DFT results

Compound, Symmetry, Method, V/N [A^3/atom]
tetragonal ordered Ba₂Mg₀.₅Zn₀.₅, No. 123, r2SCAN meta-GGA, 47.1
tetragonal Sc₄NiCu₃, No. 123, r2SCAN meta-GGA, 16.6
monoclinic CsK₂AcCl₆, No. 14, r2SCAN+rVV10, 36.0
cubic Sr₄MgSb₃O₁₂, No. 229, r2SCAN meta-GGA, 13.3
cubic InNb₄S₈, No. 216, r2SCAN meta-GGA, 20.3
tetragonal AcBiOS₂, No. 129, r2SCAN meta-GGA, 24.2
HfNbFe2, Fm-3m, r2SCAN meta-GGA, 15.0
Cs2RbAlH6, Fm-3m, r2SCAN meta-GGA, 18.2
orthorhombic Ca₅MoN₅, No. 57, r2SCAN meta-GGA, 15.9
monoclinic BaYF₅, No. 15, r2SCAN meta-GGA, 15.0
monoclinic K₂LaNpTe₄, No. 10, r2SCAN+rVV10, 37.6
monoclinic Tl₃Ho₂ScSe₆, No. 12, r2SCAN+rVV10, 27.3